Crystal & Space group & Case & Functional & Remark & Surface energy [J m⁻²] \\
\hline
monoclinic Co$_{2}$Ge$_{3}$O$_{8}$ & C2/m & (1 0 0) face, slab thickness = 14.3 Å & rigid-ion Morse (force field) & - & 0.9 \\
monoclinic Y$_{3}$Ag$_{2}$Si$_{4}$ & C2/m & (0 1 0) face, slab thickness = 8.4 Å & r2SCAN & - & 1.3 \\
orthorhombic BaAg$_{2}$HfSe$_{4}$ & I222 & (0 0 1) face, slab thickness = 8.5 Å & PBEsol & - & 0.2 \\
monoclinic Ca$_{4}$O$_{3}$F$_{2}$ & C2/m & (1 1 0) face, slab thickness = 12.6 Å & HSE06 & - & 1.5 \\
In4GaP4As & Imm2 & (100) surface, 4.1 Å film & HSE06 & - & 0.5 \\
monoclinic Ni$_{2}$Al$_{5}$ & C2/c & (0 0 1) face, slab thickness = 6.6 Å & HSE06 & doubtful: it includes the strain energy of another functional's geometry & 1.6 \\
Ta2Nb & P-3m1 & (10-10) surface, 12.0 Å film & WC & doubtful: it includes the strain energy of another functional's geometry & 2.9 \\
rhombohedral ordered Cd$_{0.25}$Hg$_{0.75}$Te & R3m & (11-20) face, slab thickness = 9.2 Å & r2SCAN+D3(BJ)-ATM & doubtful: it includes the strain energy of another functional's geometry & 0.2 \\
monoclinic Si$_{2}$CGe & C2 & (1 0 0) face, slab thickness = 17.2 Å & rMS-RPBEl & doubtful: it includes the strain energy of another functional's geometry & 1.0 \\
orthorhombic SrLa$_{7}$ & Immm & (1 0 0) face, slab thickness = 7.4 Å & r2SCAN & - & 0.7 \\
rhombohedral InGa$_{4}$P$_{2}$Sb$_{3}$ & R3m & (11-20) face, slab thickness = 6.3 Å & r2SCAN & - & 0.6 \\
monoclinic In$_{3}$AlN$_{2}$As$_{2}$ & Cm & (0 1 0) face, slab thickness = 5.5 Å & r2SCAN+rVV10 & doubtful: it includes the strain energy of another functional's geometry & 0.8 \\